Crystal & Case & Theory & Remark & Vacancy-assisted diffusion activation energy measured from the Ni self-diffusion value (difference of migration barriers, less the binding to the vacancy) [eV] \\
\hline
substitutional V on the Ni site in amorphous Ni$_{50}$Ta$_{50}$ & mean across local environments, one per site & RPBE on r2SCAN geometries & the same calculation in r2SCAN missed its lab check; a learned potential made the glass; only 1 site gave a value; sites were chosen for an easy hop of the host's atom & 0.04 \\